Relaxed structures from a DFT study of the reaction Si2H6* → 2 SiH3* on Si-terminated IrSi(011) (axes b < a < c) precovered with 4.4 PF3 per nm²

They can include metastable forms and reference structures, such as a clean host or a free molecule. Learned potentials proposed many of the starting structures, and made any amorphous part.

A slab (F21Ir48P7Si48), relaxed in rev-vdW-DF2 with the first 48 atoms held:
124
Lattice="13.176 0 0 -5.5698 11.9409 0 0 0 27.5" pbc="T T F"
Si 6.923 2.416 6
Si -0.296 2.818 6
Si 2.237 5.401 6
Si 8.194 5.803 6
Si -2.449 8.386 6
Si 3.507 8.788 6
Si 6.04 11.371 6
Si -1.179 11.774 6
Ir 0.398 0.6 6.788
Ir 4.62 2.107 6.788
Ir 8.888 3.585 6.788
Ir -0.066 5.092 6.788
Ir 4.201 6.571 6.788
Ir 8.423 8.078 6.788
Ir -0.485 9.556 6.788
Ir 3.737 11.063 6.788
Ir 6.696 0.194 7.05
Ir 10.963 1.672 7.05
Ir 2.009 3.179 7.05
Ir 6.277 4.657 7.05
Ir -2.677 6.164 7.05
Ir 1.59 7.643 7.05
Ir 5.812 9.15 7.05
Ir -3.096 10.628 7.05
Si 2.703 0.961 7.837
Si 8.66 1.364 7.837
Si 11.193 3.947 7.837
Si 3.973 4.349 7.837
Si 6.506 6.932 7.837
Si -0.713 7.334 7.837
Si 1.82 9.917 7.837
Si 7.777 10.319 7.837
Si 12.434 0.724 8.916
Si 5.215 1.126 8.916
Si 7.747 3.709 8.916
Si 0.528 4.111 8.916
Si 3.061 6.694 8.916
Si 9.018 7.096 8.916
Si -1.625 9.68 8.916
Si 4.331 10.082 8.916
Ir 10.131 0.415 9.704
Ir 1.222 1.894 9.704
Ir 5.444 3.401 9.704
Ir 9.712 4.879 9.704
Ir 0.758 6.386 9.704
Ir 5.025 7.864 9.704
Ir -3.929 9.371 9.704
Ir 0.339 10.849 9.704
Ir 3.301 0.002 9.895
Ir 7.541 1.505 9.908
Ir -1.38 2.986 9.903
Ir 2.846 4.493 9.909
Ir 7.101 5.966 9.899
Ir -1.837 7.465 9.904
Ir 2.419 8.95 9.904
Ir 6.65 10.452 9.897
Si 3.514 2.278 10.706
Si 9.472 2.679 10.771
Si -1.128 5.229 10.782
Si 4.781 5.663 10.783
Si 7.351 8.21 10.764
Si 0.105 8.625 10.762
Si 2.687 11.19 10.758
Si -4.614 11.65 10.765
Si 6.203 2.485 11.829
Si 8.55 5.144 11.846
Si -3.2 8.413 11.844
Si -0.801 11.05 11.827
Si 5.298 11.422 11.849
Si 0.079 2.143 11.87
Si 1.46 5.46 11.881
Si 3.868 8.099 11.862
Ir 6.88 0.248 12.477
Ir 10.95 1.882 12.516
Ir 6.283 4.86 12.527
Ir -2.508 6.232 12.522
Ir 1.576 7.835 12.542
Ir 5.991 9.216 12.502
Ir -3.115 10.81 12.468
Ir 2.156 3.266 12.564
Ir 4.211 1.302 12.747
Ir 8.294 2.826 13.236
Ir -0.501 4.297 13.196
Ir 3.652 5.836 13.191
Ir 8.016 7.274 13.206
Ir -1.041 8.858 13.191
Ir 3.329 10.253 13.185
Ir 7.454 11.83 13.169
Si 9.125 0.632 13.328
Si 4.445 3.573 13.32
Si 8.227 9.601 13.318
Si 0.983 10.03 13.343
Si 1.917 1.051 13.373
Si 10.306 4.048 13.37
Si -0.284 6.632 13.414
Si 5.671 7.034 13.378
P -1.664 9.382 15.237
P 7.522 2.558 15.297
P 8.34 6.769 15.325
P 3.44 9.792 15.342
P 7.022 11.735 15.338
P -0.398 3.852 15.357
P 3.237 5.72 15.358
F -1.267 10.823 15.741
F 7.187 1.101 15.82
F 6.192 3.232 15.823
F -3.149 9.386 15.796
F 9.786 6.546 15.924
F 0.5 2.726 16.001
F 2.742 4.37 16.019
F 7.657 5.506 15.977
F 4.342 8.662 15.976
F 6.517 10.39 16
F 11.586 0.772 16.053
F 11.437 3.517 16.133
F 2.244 6.695 16.094
F 2.097 9.437 16.108
F 0.652 0.008 16.299
F 0.042 5.043 16.294
F 4.487 5.928 16.302
F 3.865 10.973 16.297
F 7.832 7.819 16.385
F -1.017 8.565 16.422
F 8.473 2.97 16.48
